[r2SCAN + T-matrix and Boltzmann transport] rhombohedral ZnInGaO₄ (zinc indium gallium oxide) in R3m, cobalt incorporated on the indium sublattice, ordered configuration, +1 charge state, spin moment 1 μB, carrier scattering excluded, defect density 1e20 cm⁻³ (remark: this method missed its lab check on dopants that give free carriers; leaves out scattering by the defect's spin or reorientation; the change in the bonds probably reaches beyond the atoms calculated; the real, disordered material conducts heat much less well): average inverse relaxation time for phonon-defect scattering at 0.5 THz (mass term only) = 0.0037 ns⁻¹, average inverse relaxation time for phonon-defect scattering at 1 THz (mass term only) = 0.057 ns⁻¹, average inverse relaxation time for phonon-defect scattering at 1.5 THz (mass term only) = 0.29 ns⁻¹, average inverse relaxation time for phonon-defect scattering at 2 THz (mass term only) = 0.68 ns⁻¹, average inverse relaxation time for phonon-defect scattering at 3 THz (mass term only) = 12 ns⁻¹, average inverse relaxation time for phonon-defect scattering at 4 THz (mass term only) = 13 ns⁻¹